Calculated properties

| Compound | Case | Theory | Remark | Result |
|---|---|---|---|---|
| Si(001)-(2×1):Cl with rebonded SB steps | reaction Ge2H6(g) + Cl* → GeH3* + GeH3Cl(g) (exchange with a surface group; the two bonds swap partners) at a surface Si atom that is rebonded to a step, 4.73 nm² supercell | HSE06-D3(BJ)//r²SCAN+rVV10 with a ωB97M-V cluster correction | not checked against measurements | forward reaction barrier from the adsorbed state 2.32 eV; energy of the transition state above the separated reactants 1.92 eV; energetic span δE, max(Ej − Ei) with state j after state i, desorption included 2.32 eV |
| α-quartz SiO2(0001) surface with 9.7 F atoms/nm² | etch step (*O)SiF3 + CF2(g) → SiF3-CF2-*O (CF2 inserting into the Si-O back bond; once the site has reacted with 1 HF), cell area 1.44 nm² | rev-vdW-DF2//r²SCAN+rVV10 | r2SCAN+rVV10 missed its lab check on barriers | ΔE‡ relative to the adsorbed reactants 1.06 eV; ΔETS vs. isolated reactants 0.87 eV; reverse activation barrier 1.45 eV; overall activation energy (maximum energy increase from any state to any subsequent state) 1.06 eV |
| otherwise H-terminated Si(001)-(2×1) | reaction SiH2Cl* + H* → SiH2* + HCl(g) (elimination from an adsorbed fragment; the group's Cl leaves with the other site's H) at the two atoms of one dimer (Ge-SiH2Cl and Ge-H), 2.36 nm² supercell | rev-vdW-DF2//r²SCAN+rVV10 | not checked against measurements; a lower path may exist | activation barrier from the start of the path 2.55 eV |